Computed values

Q: What does r²SCAN+U give for Li5Fe3O2F10 (P1)?
A: The effective density of valence states at 300 K is 1.7e+20 per cm³, the distance to the next valence band of its spin is 0.88 eV and the distance to the valence top of the other spin is 0.18 eV.

Task: estimate the r²SCAN+U result for Cu2ScCrO4 (P-3m1).
Answer: effective density of valence states at 300 K 1e+21 per cm³, distance to the next valence band of its spin 0.00 eV and distance to the valence top of the other spin 0.08 eV

Q: What does r2SCAN give for Li2CeBiS4 (P2/m)?
A: The effective density of valence states at 300 K is 1.4e+21 per cm³, the distance to the next valence band of its spin is 1.41 eV and the distance to the valence top of the other spin is 1.42 eV.

Q: What does r2SCAN give for Cs2ReO2F4 (C2/m)?
A: The effective density of valence states at 300 K is 2e+21 per cm³, the distance to the next valence band of its spin is 1.57 eV and the distance to the valence top of the other spin is 1.65 eV.

Q: What does r2SCAN give for cubic double perovskite Ba2ZnReO6?
A: The effective density of valence states at 300 K is 7.1e+20 per cm³, the distance to the next valence band of its spin is 2.40 eV and the distance to the valence top of the other spin is 2.42 eV.

Q: What does r²SCAN+rVV10 give for Fr2LiGdBr6 (Fm-3m)?
A: The effective density of valence states at 300 K is 4.2e+20 per cm³, the distance to the next valence band of its spin is 0.00 eV and the distance to the valence top of the other spin is 0.00 eV.

Q: What does r²SCAN+U give for K2MoF6 (P-3m1)?
A: The effective density of valence states at 300 K is 7e+20 per cm³, the distance to the next valence band of its spin is 0.00 eV and the distance to the valence top of the other spin is 2.98 eV.

Q: What does r²SCAN+U+rVV10 give for CrCl3·6H2O (R-3c)?
A: The effective density of valence states at 300 K is 6e+20 per cm³, the distance to the next valence band of its spin is 0.00 eV and the distance to the valence top of the other spin is 0.00 eV.

Q: What does r²SCAN+U+rVV10 give for CsBiVI6 (P312)?
A: The effective density of valence states at 300 K is 2.6e+20 per cm³, the distance to the next valence band of its spin is 0.03 eV and the distance to the valence top of the other spin is 0.80 eV.

Task: estimate the r2SCAN result for Cm2Cl5 (C2/c).
Answer: effective density of valence states at 300 K 1.2e+21 per cm³ and distance to the next valence band of its spin 0.00 eV

Task: estimate the r2SCAN result for CuAu3F9 (C2221).
Answer: effective density of valence states at 300 K 2.1e+20 per cm³, distance to the next valence band of its spin 0.00 eV and distance to the valence top of the other spin 0.12 eV

Task: estimate the r²SCAN+U result for Sr16V12O39 (P1).
Answer: effective density of valence states at 300 K 2.9e+20 per cm³, distance to the next valence band of its spin 0.00 eV and distance to the valence top of the other spin 0.03 eV